Computed values

When a Ga atom (neighbours O at 1.82, 1.84 and 1.85 Å; nearest metal Ga at 2.75 Å; 1.92 Å from the defect) with the most spin in its sphere at an O vacancy holding one H (charge 0; as H on metal; the missing O was bonded to 3 Ga; nearest metals Ga at 1.6 Å, Ga at 1.9 Å, Ga at 2.1 Å, Ga at 3.6 Å and Ga at 3.6 Å) in amorphous GaZnO_x (Ga/Zn = 2/1) is calculated with r²SCAN (remark: not checked against measurements; a learned potential made the glass; this method's Ga and In couplings were 30 to 70% too small in two measured radicals; the isotropic part lacks core polarization; this form is never the stable one in HSE06), the isotropic hyperfine coupling a_iso of gallium-69 is 1329 MHz, the smallest-magnitude ⁶⁹Ga A-tensor principal value is 1268 MHz, the principal ⁶⁹Ga hyperfine coupling constant of intermediate magnitude is 1269 MHz and the principal ⁶⁹Ga hyperfine coupling constant of largest magnitude is 1450 MHz.

When the reaction AsH3(g) → AsH2* + H* (dissociative adsorption) at facing atoms of two dimer rows (bare Si and bare Si) on 2×1 reconstruction of the clean Si(001) surface (A = 2.36 nm² per surface cell) is calculated with RPBE//r2SCAN+rVV10 (remark: r2SCAN+rVV10 missed its lab check on barriers; a state with two lone dangling bonds may have a lower, spin-polarized form), the activation barrier relative to the adsorbed state is 0.16 eV, the E_TS − E(separated reactants) is -0.27 eV and the backward reaction barrier is 1.20 eV.